Computed values

Zr2Si3C5 (space group R3m)
functional: MACE-MPA-0 (machine-learned potential)
E_form: -0.02 eV atom⁻¹

FeCo₇ (space group P4/mmm)
functional: DFT-PBEsol
cell volume per atom: 10.5 Å³/atom